Formula & Symmetry & Case & Functional & Remark & Surface energy [J/m²] \\
\hline
Li$_{2}$F(11$\bar{2}$0) surface & P$\bar{3}$m1, No. 164 & film thickness 7.2 Å & DFT-LDA & doubtful: it includes the strain energy of another functional's geometry & 0.52 \\
chalcopyrite copper aluminium disulphide(1 1 0) surface & I$\bar{4}$2d, No. 122 & film thickness 7.5 Å & DFT (PBE) & - & 0.50 \\
Th$_{2}$SiGe(0 1 0) surface & Pmc2$_{1}$, No. 26 & film thickness 5.9 Å & PET-MAD-S 1.6 (machine-learned potential) & - & 1.45 \\
Na$_{6}$SbBi(11$\bar{2}$0) surface & P$\bar{6}$m2, No. 187 & film thickness 13.4 Å & DFT (PBEsol) & - & 0.39 \\
CoPtNi & Imm2 & (010) surface, 7.2 Å film & PET-OMat-S (machine-learned potential) & - & 2.27 \\
Ti$_{7}$C$_{2}$N$_{5}$(0 0 1) surface & C2/m, No. 12 & film thickness 13.2 Å & PET-OMat-S (machine-learned potential) & - & 2.08 \\
Pb$_{3}$SeTe$_{2}$(0 0 1) surface & Immm, No. 71 & film thickness 6.7 Å & DFT (PBE) & doubtful: it includes the strain energy of another functional's geometry & 0.44 \\
CoFe(0 1 0) surface & P2$_{1}$/m, No. 11 & film thickness 7.9 Å & DFT (PBEsol) & - & 2.70 \\
Ta$_{2}$NbC$_{3}$(0 0 1) surface & I4/mmm, No. 139 & film thickness 13.5 Å & DFT (PBE) & - & 1.40 \\
RhCo & R-3m & (11-20) surface, 6.6 Å film & DFT (PBE) & - & 2.18 \\
wakefieldite (yttrium vanadate) & - & (1 1 0) surface, film thickness 7.5 Å & MACE-MPA-0 (machine-learned potential) & - & 0.85 \\
Cs$_{2}$CdF$_{4}$(0 0 1) surface & I4/mmm, No. 139 & film thickness 22.3 Å & PW91 & doubtful: it includes the strain energy of another functional's geometry & 0.11 \\
ilmenite-type MgGeO3 & R-3 & (0001) surface, 4.6 Å film & r2SCAN meta-GGA & doubtful: it includes the strain energy of another functional's geometry & 1.16 \\
HfSnO$_{4}$(1 0 0) surface & Cmmm, No. 65 & film thickness 13.5 Å & MS2 & doubtful: it includes the strain energy of another functional's geometry & 1.11 \\
chalcopyrite copper indium selenide(1 1 0) surface & - & film thickness 6.1 Å & DFT-LDA & doubtful: it includes the strain energy of another functional's geometry & 0.53 \\
VCoSi & Pnma & (010) surface, 5.3 Å film & PET-OMat-S (machine-learned potential) & - & 2.81 \\
CaAgAs(11$\bar{2}$0) surface & P6$_{3}$/mmc, No. 194 & film thickness 4.4 Å & PET-MAD-S 1.6 (machine-learned potential) & - & 0.86 \\
oP10-iron tetraboride(0 1 0) surface & - & film thickness 10.5 Å & DFT (PBEsol) & doubtful & 3.83 \\
TaNbAl$_{6}$(0 1 0) surface & C2/m, No. 12 & film thickness 3.8 Å & r2SCAN meta-GGA & - & 2.16 \\
Au$_{2}$AgPd(11$\bar{2}$0) surface & P$\bar{6}$m2, No. 187 & film thickness 4.3 Å & r2SCAN meta-GGA & doubtful: it includes the strain energy of another functional's geometry & 1.28 \\
GeSiN$_{2}$O(1 0 0) surface & P2$_{1}$, No. 4 & film thickness 4.8 Å & DFT (PBE) & - & 1.55 \\
Sc2InAl3N6 & P31m & (10-10) surface, 4.9 Å film & DFT (PBE) & doubtful: it includes the strain energy of another functional's geometry & 1.55 \\
FeNiSe$_{2}$(11$\bar{2}$0) surface & P$\bar{3}$m1, No. 164 & film thickness 5.4 Å & DFT (PBE) & doubtful: it includes the strain energy of another functional's geometry & 0.45 \\
Nb$_{2}$CN(1 1 0) surface & P4/mmm, No. 123 & film thickness 6.6 Å & DFT (PBEsol) & - & 1.63 \\